Simulation summary

| formula | space group | case | theory | remark | result |
|---|---|---|---|---|---|
| RbLiRhF6 | P312 | - | DFT-PBEsol | - | elastic stiffness coefficient c44 13.32 GPa; maximum spin magnetic moment on a single atom 0.589 μB; Hill-averaged Poisson ratio 0.316; polycrystalline longitudinal elastic wave velocity v_l 3.452 km/s; isotropic aggregate V_S 1.790 km/s; θ_D^el 235.5 K |
| Ba2Ag | P31m | neutral Ba vacancy (4-fold site), 27-atom cell | BEEF-vdW | - | electronic DOS in a window of about ±0.4 eV centered on the Fermi energy 1.122 states/eV per atom |
| melilite-type Sr2MnGe2OS6 | - | - | rMS-RPBEl | not the ground state | maximum spin magnetic moment on a single atom 4.359 μB |
| Ni5 Pt3 | Cmmm | - | DFT-r2SCAN | - | magnetic moment per atom 0.65 μB/atom |
| La3 Pd1 | Cmcm | La_{Pd}[0] defect, 24-atom cell | DFT-r2SCAN | - | mean outward NN displacement Δr around the defect 0.229 Å; maximum host-atom displacement 0.336 Å |
| Co7 Rh3 | P-6m2 | - | DFT-PBEsol | - | electronic DOS in a window of about ±0.4 eV centered on the Fermi energy 1.173 states/eV per atom; spin polarization P close to the Fermi level -15.54 %; maximum spin magnetic moment on a single atom 1.798 μB |
| Ge2 Nb1 Sb2 Zr1 | P4mm | Zr_{Ge}[0] defect, 24-atom cell | LAK | - | electronic DOS in a window of about ±0.4 eV centered on the Fermi energy 0.347 states/eV per atom |
| Ag1 Cu1 In2 S2 Te2 | Fmm2 | - | DFT-r2SCAN | - | enthalpy of formation -0.45 eV per atom |